Simulation summary

LiTaS₃ (R3c)
functional: DFT-PBEsol
volume: 18.5 Å³/atom

In3Ga2Sb5 (R3m)
functional: DFT-r2SCAN
energy of formation: -0.22 eV/atom

CaAlLaAg (P4mm)
functional: PET-OMat-S (machine-learned potential)
shear modulus (Hill average): 19.32 GPa
Young's modulus (Hill average): 50.14 GPa
elastic constant C11: 54.86 GPa
elastic constant C12: 35.51 GPa
elastic constant C13: 34.15 GPa
elastic constant C33: 54.64 GPa

ordered Cu₂ZnSiSe₀.₅S₃.₅ (Pm)
functional: PET-OMAD-S (machine-learned potential)
volume: 17.9 Å³/atom